HfScYCaO₆ (space group #7) by HSE => average volume per atom 12.5 A^3/atom
Ag2CdSnSe2S2 (space group C2), (100) surface by r2SCAN+rVV10 => surface energy σ 0.35 J/m^2
Zr₂CN₄ (space group #14) by r²SCAN => bulk modulus 118 GPa
BaGe2 (space group Pnma) by GGA-PBEsol => computed direct band gap 0.53 eV, computed E_gap with SO coupling 0.40 eV; vs expt.: band gap 1.0 eV (orthorhombic)
Sr₆Ge₂OS (space group #14) by r²SCAN => magnetization M 0.00 Bohr magnetons per atom
KNaSrTeI2 (space group Ibam) by r2SCAN+rVV10, without spin-orbit coupling, averaged at 300 K, over all directions => average effective mass of holes 1.14 m₀
Na₃C₂As (space group #166) by r²SCAN => E_form -0.34 eV/atom
Zn2SiO4 (space group R-3) by r2SCAN+rVV10 => electron band mass 0.39 m₀
Mg4CdTe5 (space group I-4) by r2SCAN+rVV10 => E_form -0.93 eV/atom
Sr₂Li₃SbO₆ (space group #70) by HSE => computed direct band gap 4.70 eV, computed E_gap with SO coupling 4.70 eV
ZrSc₃N (space group #166) by r²SCAN => E_form -0.84 eV/atom
AlBe₈Cu₂Co (space group #160) by r²SCAN => average volume per atom 8.8 A^3/atom
LaF₃ (space group #62) by r²SCAN => surface energy weighted by Wulff facet area fractions 0.64 J/m^2, Wulff area ratio A_{hkl}/A_total for the dominant form 37 %, equilibrium crystal shape (ECS) flatness 1.06, elongation of the equilibrium crystal shape 1.02, formation energy E_f of 5 nm NPs -4.420 eV/atom
Zr₅KN₅ (space group #129) by r2SCAN+rVV10 => magnetization M 0.00 Bohr magnetons per atom
NiTa₄Si (space group #124) by r²SCAN => E_form -0.44 eV/atom
MgK₂Cl₄ (space group #227) by r2SCAN+rVV10 => average volume per atom 29.6 A^3/atom
Sr₃NaSiS₃ (space group #2) by r²SCAN => G 24 GPa, Young's modulus of elasticity 60 GPa
KVO₄H₂ (space group #19) by r²SCAN => magnetization M 0.00 Bohr magnetons per atom
(103) SnSc₂O₂ surface (space group #139) by RPBE => adsorption energy of intact N₂ (RPBE) -0.21 eV
Fe₄MnAs₄ (space group #87) by r²SCAN (remark: the magnetic order is undecided) => magnetization M 0.00 Bohr magnetons per atom
MgPdO3 (space group R-3) by G0W0 from r2SCAN => minimum direct G0W0 band gap (r2SCAN starting point) 3.32 eV, Eg,dir − Eg (G0W0 on r2SCAN) 0.08 eV
ordered In₀.₅Al₀.₅P (space group #216) by r2SCAN+rVV10 => G 41 GPa, Young's modulus of elasticity 105 GPa
Zr₄Sb₅ (space group #193) by r²SCAN => E_form -0.56 eV/atom
Ni37Os2O40 (space group P-1) by r2SCAN+U => computed bandgap energy 0.74 eV